Simulation summary

Sr_Ba in Ba6Pt2Au (space group P-31m) (substituted fraction x = 1/18) was studied in DFT (PBEsol), where its density of states N(E) averaged over approximately EF ± 0.4 eV equals 0.648 states/eV per atom. Within r2SCAN meta-GGA, a neutral Li interstitial in In5GaN4As2 (space group Cm) (24-atom cell) is found to have a largest atomic shift in the host crystal of 0.111 Å. Within DFT (PBEsol), Cu3AgHg2Sn2S4Se4 (space group P1) is found to have a mixing enthalpy with respect to P1 Cu2HgSnS2Se2 and P1 Ag2HgSnS2Se2 of 6.100 meV/atom. The (10-10) surface plane of MgLaZn (space group P-62m) (12.7 Å thin film) was studied in MACE-MPA-0 (machine-learned potential), where its E_surf equals 0.90 J m⁻². Within DFT-LDA, La2C2O (space group C2/c) (remark: doubtful: it includes the strain energy of another functional's geometry) is found to have an E_f of -1.20 eV atom⁻¹. Neutral In_Ni in LiZrNiIn (space group F-43m) (32-atom supercell) was studied in HSE06 hybrid DFT, where its theoretical HOMO-LUMO energy gap ΔEHL equals 0.000 eV. Fr2PtH2 (space group I4/mmm) was studied in r2SCAN+SOC, where its orientationally averaged effective hole mass (harmonic average) equals 2.670 m_e. Within DFT (PBEsol), Hf2CN (space group I41/amd) is found to have an E_f of -1.51 eV atom⁻¹. Within r2SCAN meta-GGA, BaZn2Sb2 (space group P-3m1) is found to have an atomic volume of 29.1 A^3/atom. ZrCo2Al (space group Pm-3m) was studied in HSE06 hybrid DFT (remark: doubtful), where its E_f equals -0.47 eV atom⁻¹. F_O (next to 2 Nb) in NaBa3Nb2O9 (space group P-3m1) (substituted fraction x = 1/18) was studied in r2SCAN meta-GGA, where its density of states N(E) averaged over approximately EF ± 0.4 eV equals 0.432 states/eV per atom. La2Zr2GeO9 (space group C2/m) was studied in r2SCAN50, where its theoretical largest gap near EF equals 8.816 eV and its theoretical HOMO-LUMO energy gap ΔEHL equals 8.816 eV. Within r2SCAN meta-GGA, Al_Pt (site 2 of 3) in Y2Pt4NiGa3 (space group C222) (substituted fraction x = 1/12) is found to have a substitution energy E_sub of 1.00 eV. CaY2As2 (space group P4/mbm) was studied in HISS, where its density of states N(E) averaged over approximately EF ± 0.2 eV equals 0.116 states/eV per atom. Within HSE06 hybrid DFT, HfTa3 (space group P4/mmm) is found to have a compression modulus of 173 GPa. Within SevenNet-l3i5 (machine-learned potential), V8Ga4BC3 (space group R3m) is found to have a Debye characteristic temperature from elastic data of 413.1 K.